Calculations on a vacancy–sulfur defect pair (VN–SN) in zincblende boron nitride (charge +1, spin 1/2, about Cs symmetry, nucleus: B with 3 N at 1.54 to 1.66 Å and 1 B at 2.00 Å, 2.71 Å from the atom with the most spin) with DFT-HSE06 (remark: a lower, rearranged state exists; in a test radical the isotropic part was over 25% off the all-electron value) yield a principal ¹¹B hyperfine value (smallest in size) of 56.1 MHz, a principal ¹¹B hyperfine value (middle in size) of 57.6 MHz, a principal ¹¹B hyperfine value (largest in size) of 85.2 MHz and a core-polarization part of the isotropic ¹¹B hyperfine coupling of -8.12 MHz.